Q: What does HISS give for a tellurium-on-tantalum substitution (site 1 of 2) in 4Hb-TaS2 (25% Te-doped)?
A: The DOS within ~0.4 eV of EF is 0.397 states/eV per atom.

Q: What does SevenNet-0 (machine-learned potential) give for MgZnCd2O4 in Pmmm (remark: doubtful: the cell and its end members may not have kept one structure)?
A: The energy of mixing ΔE_mix (reference states: MgCd3O4 and MgZn3O4, both in space group Pmmm) is 74.92 meV per atom.

Task: estimate the PET-OMat-S (machine-learned potential) result for a niobium-on-tantalum substitution (next to 5 Ta and 3 W) in Ta4W3 in R-3m, no. 166 (1 out of 16).
Answer: ΔE_sub 0.01 eV

Task: estimate the r2SCAN-L result for Sb substituting for Ge in Mo4AlGeC2 in P-6m2 (1 in 4).
Answer: DOS within ~0.4 eV of EF 0.621 states/eV per atom

Task: estimate the r2SCAN+rVV10 result for the (11-20) surface of ZrNbCGe in P-3m1 (4.9 Å film).
Answer: DOS within ~0.2 eV of EF 0.703 states/eV per atom

Q: What does r2SCAN+rVV10 give for a zinc-on-iron substitution in awaruite (Ni3Fe) (1 out of 8)?
A: The ΔE_sub is -0.13 eV.

Q: What does HISS give for the (110) surface of FrTlCl3 in Fm-3m (11.7 Å film)?
A: The ionization energy is 6.93 eV.

Task: estimate the BEEF-vdW result for a sheet of PtSSe in C2/m (1 layer).
Answer: ionization energy 6.20 eV

Task: estimate the MGGAC result for the (1 1 0) face of PtPdCu2 in Fm-3m, no. 225 (film 4.2 angstroms in thickness).
Answer: work function Φ 5.22 eV

Task: estimate the PET-OMAD-S (machine-learned potential) result for the neutral palladium vacancy (9-fold site) in SrPd3Si in P4/nmm, no. 129 (relative to the pure elements, supercell of 40 atoms).
Answer: formation enthalpy 1.25 eV

Task: estimate the DFT-PBEsol result for a germanium-on-aluminum substitution (site 4 of 6) in Co7Al12 in P-1, no. 2 (1 out of 24).
Answer: DOS within ~0.4 eV of EF 0.564 states/eV per atom

Task: estimate the DFT-PBEsol result for Y3PtZn3Si2 in P-62m, no. 189.
Answer: bulk modulus K 100 GPa

Task: estimate the DFT-r2SCAN result for a neutral Ba vacancy (next to 4 Cu and 8 Sn) in Ba2CuSn3 in Fmmm (24-atom cell).
Answer: DOS within ~0.4 eV of EF 0.432 states/eV per atom

Task: estimate the DFT-HSE06 result for the (0 1 0) face of TaSn2 in Fddd, no. 70 (film 7.3 angstroms in thickness) (remark: doubtful).
Answer: work function Φ 4.14 eV

Q: What does DFT-r2SCAN give for the neutral nickel vacancy (11-fold site) in Ta2Ni5 in C2/c, no. 15 (28-site supercell)?
A: The DOS within ~0.4 eV of EF is 0.819 states/eV per atom.

Q: What does DFT-HSE06 give for the (0001) face of Mg3La in P63/mmc, no. 194 (film 5.2 angstroms in thickness)?
A: The computed energy gap is 0.00 eV.
As measured, bulk Mg3La (Fm-3m) has a band gap of 0 eV (a metal, no gap).